{"formula": "La4Ni3Ga", "sg": "Pmm2", "xc": "DFT (r2SCAN)", "remark": "metallic, and in good metals electrons carry most of the heat", "bulk-to-shear modulus ratio": 4.73, "longitudinal wave velocity [km s⁻¹]": 3.01, "speed of sound (transverse waves) [km s⁻¹]": 1.22, "vm [km s⁻¹]": 1.39, "Debye temperature TD [K]": 143, "minimum lattice contribution to the thermal conductivity [W m-1 K-1]": 0.36}